Simulation summary

## Si₃N₄/Al₀.₂₅Ga₀.₇₅N system (polar Al₀.₂₅Ga₀.₇₅N orientations), N atom (bonded to 1 H at 1.00 Å and 2 Si at 1.67 to 1.73 Å; bonded to the added H; 3.9 Å into the amorphous Si3N4 from the interface at the N face (000-1) of Al0.25Ga0.75N) at interstitial H (charge +1; 4.7 Å into the amorphous Si3N4 from the interface at the N face (000-1) of Al0.25Ga0.75N) in a stack
PBEsol ΔSCF on HSE06 geometries results
remark: atoms' shifts narrowly missed their lab check; one small model of the interface
XPS binding-energy shift of N 1s from the same atom's defect-free value: 0.70 eV
N 1s ΔBE, initial-state part (with defect minus without, same atom): 0.22 eV
ΔEB^final(N 1s), screening term only, vs. the same atom without the defect: 0.48 eV

## Si (Fd-3m), cleavage through a sheet of As on Si sites in the (111) plane, 7.8 As per nm² or 1 per primitive cell of the plane, neutral cell, cut between atomic planes 2.36 Å apart
r2SCAN+rVV10 on r2SCAN geometries results
remark: not checked against measurements; the guests' form in the crystal is probably only metastable
change in the work of rigid separation from the pure host value, per arsenic atom: -2.00 eV
maximum traction under rigid separation (estimated at the r2SCAN peak-traction opening): 8.27 GPa
relative change in cohesive strength vs. the pure crystal (estimated at the r2SCAN peak-stress separation): -63.6 %

## amorphous oxide with a metal composition of In:Ga:Zn = 5:1:6, In atom (bonded to 5 O and 1 H; to 5 O without the defect; 2.42 Å from the defect) at an O vacancy with one H 2.4 Å away (charge -1; as H on metal; the missing O was bonded to 1 In and 2 Zn; the metals nearest to the vacant site are Zn at 1.5 Å, Zn at 1.6 Å, In at 2.4 Å, Zn at 2.8 Å and Zn at 2.9 Å)
LAK on r2SCAN geometries results
remark: such values missed their lab check, which had only other elements; a learned potential made the glass; it may ionize in a larger cell; metals trap two of the electrons, and in HSE06 such forms are almost never as stable as charge +1
C_Q (e²qQ/h) of ¹¹⁵In: -159 MHz

## SiO₂(101) (α-cristobalite, 4.9 single silanols/nm²), band of the antisymmetric Si-C stretch of CH3 bonded to Si (mixed with the rock of CH3 bonded to Si; one mode per cell) at the reacting site before the step O-SiMe3* + ZnEt2 → O-ZnEt* + SiMe3Et (earlier: SiMe3(NMe2) binds at O-H and loses NMe2 as HNMe2), 1.6 nm² cell
r2SCAN+rVV10 results
remark: less sure, as it couples to atoms that were held
contrib. of named motion to band: 43 %

## GaN(0001), with H on three in four of the top Ga atoms, recoil ejection of N from the surface, kick along the outward normal to the N atom, which has 4 N-Ga bonds to the surface and lies 2.31 Å below the highest atom, 1.05 nm² cell at 0 K, one trajectory after a recoil of 11.93 eV
r2SCAN molecular dynamics results
ΔE_pot(t = 50.73 fs): 8.03 eV
ΔE_pot(t = 67.12 fs): 10.07 eV
ΔE_pot(t = 87.45 fs): 8.92 eV

## indium phosphide, beryllium replacing indium, charge -1, atom: P with 1 Be at 2.24 Å and 3 In at 2.56 Å, 2.2 Å from the defect
r²SCAN results
ground-state Bader charge of P: -1.03 e
Bader charge difference Δq of P (defective minus pristine crystal): -0.21 e

## cobalt disilicide (Fm3̄m), vacancy-mediated bismuth diffusion, on Si's site, paired with a vacancy of Si
r²SCAN results
Bader charge on Bi at the saddle point: 0.21 e
m_Bi at the TS: 0 Bohr magnetons
relaxation volume at the saddle point: 6.8 Å³
d_min(Bi-Co) at the TS: 2.50 angstrom
d_min(Bi-Si) at the TS: 2.74 angstrom

## Mg_2 on clean β-Si₃N₄(0001), lowest form found, unreacted with the surface
rev-vdW-DF2 results
remark: the same calculation in r2SCAN+rVV10 missed its lab check; a cluster changed between flat and heaped in this method; the surface is metastable, as it has a lower form
energy per atom above the bulk-metal reference: -1.57 eV
binding energy per atom relative to free atoms (positive = bound): 2.95 eV

## 4H-silicon carbide, complex of magnesium replacing silicon and scandium replacing silicon, 4H polytype, charge -1, spin 1, on the hexagonal site of Si and the quasi-cubic site of Si, about C1 symmetry, nucleus: Si with 4 C at 1.85 to 1.89 Å, 3.44 Å from the atom with the most spin
PBEsol on HSE06 geometries results
remark: the ground state is unsure
atomic spin population (Voronoi partitioning): 0.008 electrons

## H₃O⁺-driven hydrolytic Si–C bond breaking in aqueous solution for Si(OH)₃–C₂H₅, a cluster model of an unexposed or plasma-treated low-k film, 3 further explicit waters, etchant at 1 mol/L, dissociative path
ωB97M-V/C-PCM//B3LYP-D4 results
remark: this method missed its lab check; probably too high, as the hydronium must stay beside the bond
Gibbs energy of activation at 25 °C taken as the largest increase from the reactants or any preceding minimum: 166.8 kJ/mol
log10 of the pseudo-first-order Eyring rate constant per bond in s⁻¹ at 25 °C and 1 mol/L etchant: -16.4

## W at the Rh(111)/TiN(001) coincidence interface, substituting on the most open Rh site, one solute atom per 1.00 nm², matched at 16:11 surface cells, rotated by 4.3°, TiN strained by 2.4% and -0.8%
r²SCAN results
remark: not checked against measurements; an idealized interface, with no sites tried inside the TiN
energy of the segregated solute minus that of the solute on a substitutional site in bulk Rh: -0.07 eV

## interstitial Na near the interface of SiO2 on Si3N4, 4.8 Å into the amorphous Si3N4 from interface 2, bonded to 1 H + 3 N at charge +1
TASK results
remark: one site in one model; shallow levels aren't counted
charge state stable throughout the band gap of amorphous Si₃N₄: 1 e

## clean monoclinic HfO₂(001) surface, etch step SF6(g) → 2 F (each on 2 Hf) + SF4 (on 1 O), with the surface's O-Hf formed, and Hf-O parted (SF6 breaking its S-F bond), 1.06 nm² cell
transition-state theory on HSE06-D3(BJ)//r2SCAN+rVV10 results
remark: not checked against measurements; the surface is metastable, as it has a lower form
common logarithm of the reaction frequency per free site in s⁻¹ at 25 °C, gas supplied at 1 Torr: -16.4
common logarithm of the reaction frequency per free site in s⁻¹ at 250 °C, gas supplied at 1 Torr: -7.8
common logarithm of the reaction frequency per free site in s⁻¹ at 600 °C, gas supplied at 1 Torr: -3.0
log10 of the first-order rate constant in s⁻¹ for reaction of the adsorbed reactant at 25 °C: -10.7
log10 of the first-order rate constant in s⁻¹ for reaction of the adsorbed reactant at 250 °C: -0.2
log10 of the first-order rate constant in s⁻¹ for reaction of the adsorbed reactant at 600 °C: 5.5

## PSG with a cation fraction P/(P + Si) of 1/9 (model Si₃₂P₄O₇₄), reaction P-O + CH3OH → P-OCH3 + H-O of one molecule with one P-O bond, lowest found in a search over such bonds
rev-vdW-DF2 on r2SCAN+rVV10 geometries results
remark: the same calculation in r2SCAN+rVV10 missed its lab check on reaction energies; the glass is a bond-switching model
energy change on reaction, starting from the free gas and the gas-free glass (negative when favoured): -0.74 eV

## the reaction CH3CH2I* → CH2CH2I* + H* on Ru(0001) precovered with 5.9 Cl per nm², 1.02 nm² cell
RPBE//rev-vdW-DF2 results
remark: the barrier may be too high, as the path starts above the reactants' lowest state
activation barrier relative to the adsorbed reactant: 1.68 eV
reverse activation barrier from the separately adsorbed products: 0.52 eV

## AlN(10-10), with one NH2 on each top Al and one H on each top N, reaction N-AlMeCl* + NH2 → N-AlMe(NH2)* + Cl (ligand's substitution by a radical; following N-H* + AlMe2Cl → N-AlMeCl* + CH4; the grafted Al is bonded to one N and one NH2 of the surface), 0.93 nm² cell
transition-state theory on HSE06-D3(BJ)//r2SCAN+rVV10 results
remark: not checked against measurements; the products lie above the transition state
log10 of the number of barrier crossings per second per free site from the gas at 1 Torr and 100 °C: -7.0
log10 of the number of barrier crossings per second per free site from the gas at 1 Torr and 200 °C: -5.1
log10 of the number of barrier crossings per second per free site from the gas at 1 Torr and 300 °C: -3.9
log10 of the number of barrier crossings per second per free site from the gas at 1 Torr and 400 °C: -3.0
log10 of the first-order rate constant in s⁻¹ for barrier crossing from the adsorbed state at 100 °C: -1.1
log10 of the first-order rate constant in s⁻¹ for barrier crossing from the adsorbed state at 200 °C: 1.1

## aqueous conversion of [Zr(C3H4O3)(H2O)6]²⁺ (square antiprismatic, singlet, ligand bound by 1 alcohol O and 1 carboxyl O) to [Zr(C3H5O3)(OH)(H2O)4]²⁺ (pentagonal bipyramidal, singlet, ligand bound by 1 alcohol OH and 1 carboxyl O, protonated at coordinated alcohol O), balanced by liquid water; ligand, in any protonation state: L-lactate
PBE0-D3(BJ)/SMD//B3LYP-D4 with no outer waters results
remark: not checked against measurements
standard Gibbs free energy change at 25 °C: -5.5 kJ/mol

## bare Mo(110) surface, one impact of a neutral 75 eV Ar atom, incident along the normal, aimed at a point 0.1 Å from the middle of the widest gap between the top atoms, on a line that passes 1.56 Å from Mo at the top and 1.72 Å from Mo at the top, slab at 0 K, depths below the host's highest atom, negative above it
r2SCAN molecular dynamics results
remark: one trajectory, not a mean
ΔE_pot(t = 22.1 fs): 23.41 eV
ΔE_pot(t = 26.4 fs): 24.32 eV
ΔE_pot(t = 30.4 fs): 44.99 eV
ΔE_pot(t = 68.8 fs): 26.59 eV
ΔE_pot(t = 163.4 fs): 41.00 eV
ΔE_pot(t = 225.9 fs): 34.20 eV

## a-Ti₄₈B₁₂N₄₀, melt-quenched
GGA-PBEsol results
remark: some light atoms bonded to each other; a learned potential made the glass
d_min(B–B): 1.64 angstrom
shortest d(B–N): 1.40 angstrom
shortest d(B–Ti): 2.10 angstrom
d_min(N–N): 2.48 angstrom
shortest d(N–Ti): 1.87 angstrom
d_min(Ti–Ti): 2.54 angstrom

## freestanding (111)-oriented cubic fluorite CeO₂ (Fm-3m) film 6 cation layers thick, 1×2 cell, bare, doped with 2 La for Ce and 1 O vacancy per 102 Å² cell, dopants in the second cation layer
LDA on r2SCAN+rVV10 geometries results
remark: the same calculation in r2SCAN+rVV10 missed its lab check
segregation energy relative to the film center (negative if favorable): -0.215 eV per La

## gallium arsenide, interstitial phosphorus, charge -1
GGA-PBEsol results
remark: from a small supercell, whose images affect the defect strongly
on-site spring constant k_min of phosphorus in the most compliant direction: 6.1 eV/Å²
P self-force constant in the principal direction of intermediate stiffness: 10.3 eV/Å²
maximum principal value of the onsite force-constant tensor Φii of the phosphorus atom: 15.7 eV/Å²

## clean monoclinic ZrO₂(1̄11) surface, F atom (bonded to C, and to Zr of the surface) of intact adsorbed CF4, coverage 0.75 per nm²
r2SCAN on r2SCAN+rVV10 geometries results
Bader charge on F in the ground state: -0.67 e
Bader charge on core-ionised F, counting the hole's positive charge: 0.05 e
adsorbate's uptake of Bader electrons in response to core ionisation (overstates the charge transfer): 0.06

## Mg on Ga's site with added H near the interface of Si3N4 on the polar faces of GaN, 5.9 Å into the GaN from interface 1, the Ga face, (0001), of GaN against Si3N4
r²SCAN results
remark: one site in one model; not checked against measurements
H binding energy Eb (free-atom reference, EF at the GaN VBM, positive = bound): 3.38 eV
hydrogen binding energy referenced to the isolated atom (Fermi energy at the center of the GaN bandgap, positive if favorable): 2.20 eV
BE w.r.t. free H atom (positive = bound, EF at GaN CB edge): 1.02 eV

## thermal ALD of TiSi on Si-terminated TiSi(210) (axes b < c < a) from Ti(N(CH3)2)3Cp, then Si2Cl6, then H2, doses: 10 Pa for 2 s then 100 Pa for 10 s then 100 Pa for 10 s, with 5 s purges
a mean-field microkinetic model on RPBE//rev-vdW-DF2 (worse than guessing on published processes) results
remark: this model missed its lab check; the model has no sink for the precursor's carbon, so any that stays limits growth; some by-products' volatility is assumed; no growth of TiSi; that may be false, as this functional puts deposition too far uphill
net areal density of Si atoms added per cycle at 400 °C: 0.00 atoms/nm²
net areal density of Ti atoms added per cycle at 400 °C: 0.00 atoms/nm²

## bare Ir(111), surface Ir atom (bonded to 9 Ir, and to N of the adsorbate; 0.1 Å above the adsorbate-free surface's top heavy atom) beside reacted SiH2(NMe2)2 (split into C4H12N2Si (on Ir) and 2 × H (on Ir)), coverage 0.98 per nm²
PBEsol ΔSCF on r2SCAN+rVV10 geometries results
remark: its lab check passed, but had no case like this; other products may be lower
Ir 4f7/2 binding energy (referenced to the Fermi level, calibrated to one measured line): 60.68 eV
Ir 4f7/2 core-level shift with respect to the substrate line: -0.12 eV

## germanium, complex of a substitutional nitrogen impurity and interstitial oxygen, at the measured lattice, charge 0, C1 symmetry, atom: the defect's O, with 2 Ge as neighbours
r²SCAN results
remark: the cell may be too small
highest single-atom vibrational wavenumber with all other atoms frozen: 798 1/cm
single-atom vibrational frequency along the axis of intermediate stiffness with all other atoms frozen: 349 1/cm
single-atom vibrational frequency in the softest direction with all other atoms frozen: 133 1/cm

## V_N near the interface of coherently strained Al₀.₅Ga₀.₅N on GaN(0001), 1.6 Å into the GaN from interface 1, the Ga face, (0001), of GaN against Al0.5Ga0.5N, at a site bonded to 4 Ga
HSE results
remark: one site in one model; this method missed its lab check
(+1/0) charge transition level above the VBM of Al₀.₅Ga₀.₅N: 3.49 eV
trap depth below the Al₀.₅Ga₀.₅N conduction band edge, +1/0 transition: 0.66 eV
(0/-1) charge transition level above the VBM of GaN: 3.17 eV
trap depth below the GaN conduction band edge, 0/-1 transition: 0.04 eV
(0/-1) charge transition level above the VBM of Al₀.₅Ga₀.₅N: 3.56 eV
trap depth below the Al₀.₅Ga₀.₅N conduction band edge, 0/-1 transition: 0.59 eV

## H₃PO₄-induced splitting of Si(OSiH₃)₂(OH)-OSiH₃ (SiO₂ model cluster) at its Si–O bond with H₃O⁺ as co-reactant under aqueous conditions, 3 further explicit waters, etchant at 1 mol/L, its parts already together, associative path
PBE0-D3(BJ)/SMD//B3LYP-D4 results
remark: this method missed its lab check; in ωB97M-V/SMD it lies below a neighboring minimum, so is no barrier from that side
ΔG(TS3, Si–O cleavage) vs. separated reactants at 25 °C: 72.5 kJ/mol

## transition state for S diffusion into Al/Co-terminated CoAl(110), 1.5 S atoms/nm², between its most stable site on the surface and that 2.15 to 4.3 Å deep
rev-vdW-DF2 results
remark: the saddle leads to a state with a displaced host atom
maximum displacement of the host atoms: 0.71 angstrom
lattice distortion energy of the host: 4.28 eV

## clean AlAs(110), neutral Ge atom on Al's site, 1.36 nm² cell
HSE06-D3(BJ)//r2SCAN+rVV10 results
remark: r2SCAN+rVV10 missed its lab check; its electronic state is in doubt
E_seg (layer 6 → layer 2), negative if favorable: -0.36 eV
segregation energy, 6th atomic layer → 3rd atomic layer (negative = favourable): -0.32 eV
E(layer 4) − E(layer 6): -0.21 eV

## perovskite BaTiO₃ supercell of 8 formula units with 1 Ti replaced by Mg and 1 O removed, lowest arrangement found, stress-free, space group Cm
DD-PBE0 on r2SCAN+rVV10 geometries results
remark: not checked against measurements
computed energy band gap: 3.53 eV

## amorphous oxide with a metal composition of In:Ga:Zn = 1:4:1, In atom (bonded to 5 O at 2.08 to 2.34 Å), defect-free, quenched sample 4
r²SCAN results
remark: such values missed their lab check, which had only other elements; a learned potential made the glass
C_Q (e²qQ/h) of ¹¹⁵In: -260 MHz
EFG asymmetry parameter η: 0.74